In$_3$Al$_2$N$_2$P$_3$ (space group R3m), (0001)-plane biaxial strain: -1% / r2SCAN meta-GGA / strain energy 2.560 meV atom⁻¹ / mean in-plane stress (negative in compression) -2.039 GPa
Hf$_2$PtSe$_3$Te$_3$ (space group Cm), uniaxial strain ∥ [100]: -0.8% / r2SCAN+D3(BJ) / strain energy 0.179 meV atom⁻¹ / σ (uniaxial, tension positive) -0.243 GPa
zircon lutetium orthovanadate, uniaxial strain ∥ [110]: -1% / r2SCAN meta-GGA / strain energy 0.450 meV atom⁻¹ / σ (uniaxial, tension positive) -0.757 GPa
ZnSnP$_{14}$ (space group Pnma), uniaxial strain ∥ [010]: +3% / r2SCAN meta-GGA / strain energy 9.571 meV atom⁻¹ / σ (uniaxial, tension positive) 4.729 GPa
Ti$_4$RuCo$_4$Ni (space group P4/mmm), (001)-plane biaxial strain: +0.75% / PET-OMat-S (machine-learned potential) / strain energy 1.521 meV atom⁻¹ / mean in-plane stress (negative in compression) 2.491 GPa
Hf$_3$Ti$_3$CoSeS (space group P$\bar{6}$), (0001)-plane biaxial strain: -0.8% / PET-OMAD-S (machine-learned potential) / strain energy 1.059 meV atom⁻¹ / mean in-plane stress (negative in compression) -1.286 GPa
CrCo$_2$Ge Heusler alloy, (110)-plane biaxial strain: -1.5% / PET-OMat-S (machine-learned potential) / strain energy 6.297 meV atom⁻¹ / mean in-plane stress (negative in compression) -5.825 GPa
Fe2Co2Al3Si (space group P4/mmm), +2% uniaxial strain along [001] / SevenNet-0 (machine-learned potential) / strain energy 2.491 meV atom⁻¹ / σ (uniaxial, tension positive) 3.444 GPa
SiGe$_3$N$_4$O$_2$ (space group P1), (001)-plane biaxial strain: +4.5% / DFT (PBEsol) (remark: doubtful: two programs disagree under PBEsol) / strain energy 36.77 meV atom⁻¹
Ta$_2$Ru$_4$CoNi (space group P4/mmm), uniaxial strain ∥ [001]: -3% / DFT (PBEsol) (remark: doubtful) / strain energy 6.982 meV atom⁻¹
SiBi$_4$Se$_7$ (space group P$\bar{3}$m1), (0001)-plane biaxial strain: -3% / rVV10 / strain energy 13.82 meV atom⁻¹ / mean in-plane stress (negative in compression) -2.668 GPa
alpha-oxygen, [010] axis strained by +2%, remaining dimensions unchanged / rVV10 (remark: doubtful: a control may not isolate what it is meant to, or may not be quite as described) / strain energy 3.498 meV atom⁻¹ / σ (uniaxial, tension positive) -0.001 GPa
Co$_2$Pt$_2$Ni$_3$ (space group R$\bar{3}$m), uniaxial strain ∥ [1$\bar{1}$00]: -3.6% / PET-OMat-S (machine-learned potential) / strain energy 15.04 meV atom⁻¹ / σ (uniaxial, tension positive) -10.67 GPa
ZrFeCo$_4$ (space group F$\bar{4}$3m), (001)-plane biaxial strain: -3.6% / DFT-LDA / strain energy 34.46 meV atom⁻¹ / mean in-plane stress (negative in compression) -13.34 GPa
Fe$_7$Ni$_3$ (space group C2/m), uniaxial strain ∥ [001]: +1% / EAM (force field) / strain energy 0.540 meV atom⁻¹ / σ (uniaxial, tension positive) 1.390 GPa
Heusler MnCo$_2$Sn, (111)-plane biaxial strain: +1% / MACE-MPA-0 (machine-learned potential) / strain energy 2.994 meV atom⁻¹ / mean in-plane stress (negative in compression) 3.510 GPa
FeTi2S4 (space group F-43m), +3% biaxial strain in the (111) plane / PET-OMat-S (machine-learned potential) / strain energy 12.71 meV atom⁻¹ / mean in-plane stress (negative in compression) 3.917 GPa
Pd$_4$In$_3$ (space group R$\bar{3}$), uniaxial strain ∥ [1$\bar{1}$00]: +0.75% / PET-OMAD-S (machine-learned potential) / strain energy 0.105 meV atom⁻¹ / σ (uniaxial, tension positive) 0.307 GPa
beta-Al2TiO5 (space group Cmcm), +2.4% biaxial strain in the (001) plane / SevenNet-0 (machine-learned potential) / strain energy 12.59 meV atom⁻¹ / mean in-plane stress (negative in compression) 7.776 GPa
Sr3SiO (space group Pnma), +4.5% shear strain between [010] and [001] / PET-OMAD-S (machine-learned potential) / strain energy 5.530 meV atom⁻¹ / shear stress σ$_s$ 1.553 GPa
Ga$_4$AlInN$_6$ (space group R3), +2% biaxial strain parallel to (11$\bar{2}$0), zero out-of-plane strain / DFT (PBEsol) / strain energy 11.80 meV atom⁻¹ / mean in-plane stress (negative in compression) 7.858 GPa
C10F8 (space group P21/c), +0.8% uniaxial strain along [010] / rVV10 / strain energy 0.007 meV atom⁻¹ / σ (uniaxial, tension positive) 0.074 GPa
Na$_2$AuGaF$_6$ (space group C2/m), +1% biaxial strain parallel to (100), zero out-of-plane strain / DFT (PBEsol) / strain energy 0.120 meV atom⁻¹ / mean in-plane stress (negative in compression) 0.648 GPa
A15 tungsten, uniaxial strain ∥ [110]: -0.5% / GFN1-xTB (tight binding) / strain energy 0.142 meV atom⁻¹ / σ (uniaxial, tension positive) -0.525 GPa
N-niobium pentoxide (space group C2/m), (001)-plane biaxial strain: -1% / DFT (PBEsol) / strain energy 3.546 meV atom⁻¹ / mean in-plane stress (negative in compression) -4.004 GPa
CuGaTeS (space group Cc), (001)-plane biaxial strain: -2% / PET-MAD-S 1.6 (machine-learned potential) / strain energy 4.201 meV atom⁻¹ / mean in-plane stress (negative in compression) -1.524 GPa
Cd$_6$S$_2$SeTe$_3$ (space group P3m1), uniaxial strain ∥ [0001]: +1% / r2SCAN meta-GGA / strain energy 0.498 meV atom⁻¹ / σ (uniaxial, tension positive) 0.597 GPa
Pd$_4$Cu$_3$Ge (space group I4/mmm), (001)-plane biaxial strain: +2.4% / MACE-MPA-0 (machine-learned potential) / strain energy 2.962 meV atom⁻¹ / mean in-plane stress (negative in compression) 1.831 GPa
PdPbI$_6$ (space group R$\bar{3}$m), (0001)-plane biaxial strain: +1.5% / LAK / strain energy 0.777 meV atom⁻¹ / mean in-plane stress (negative in compression) 0.208 GPa
Ge$_2$Bi$_2$Te$_5$ (space group Cm), +1.6% biaxial strain parallel to (100), zero out-of-plane strain / MACE-MPA-0 (machine-learned potential) / strain energy 3.776 meV atom⁻¹ / mean in-plane stress (negative in compression) 1.076 GPa
Si (space group Ia-3), +1.5% uniaxial strain along [110] / LC-ωPBE / strain energy 2.653 meV atom⁻¹ / σ (uniaxial, tension positive) 3.168 GPa
GaAl$_3$N$_2$As$_2$ (space group Cm), (010)-plane biaxial strain: -0.5% / PET-MAD-S 1.6 (machine-learned potential) / strain energy 0.525 meV atom⁻¹ / mean in-plane stress (negative in compression) -1.066 GPa